First-principles data

Cu6SnO8 (copper tin oxide) (No. 225) was studied in r2SCAN, where its slope of Eg versus pressure equals 2.5 meV/GPa, its computed V(dE_g/dV) equals -0.38 eV, its computed direct band gap deformation potential ∂Eg,dir/∂ln V equals -0.38 eV, its volume dependence of the magnetic moment, ∂ln m/∂ln V equals 0.40 and its B equals 151 GPa.
YSc4Hf (Amm2) was studied in r2SCAN, where its site-projected magnetic moment of Y equals 0.26 μ_B and its site-projected magnetic moment of Hf equals 0.06 μ_B.